Computed values

According to r²SCAN+rVV10, β-Si3N4(0001) (6.0 OH/nm², 6.0 NH/nm²) after Cl substitution of 4.0 OH/nm² (1.50 nm² cell) (remark: the starting surface has a lower form) has a back bonds broken per computational cell of 0.0.

At the r²SCAN+rVV10 level, surface-fluorinated wurtzite ZnO(0001) bearing 5.6 × 10¹⁴ bridging F/cm², after adsorption of 3.7 × 10¹⁴ HF molecules/cm² (1.08 nm² cell) (remark: a rebuilt layer, which a real surface needn't reach; the polar slab has an unscreened field) shows a back bonds broken per computational cell of 9.

According to r²SCAN+rVV10, bare Al(111) following chlorine adsorption, 7.3 × 10¹⁴ cm⁻² Cl added (0.83 nm² cell) (remark: a rebuilt layer, which a real surface needn't reach) has a back bonds broken per computational cell of 9.

According to r²SCAN+rVV10, HCl/SnO2(110) (rutile, 4.7 molecules nm⁻² adsorbed on the clean surface) (1.29 nm² cell) (remark: sensitive to the slab's thickness) has a back bonds broken per computational cell of 0.0.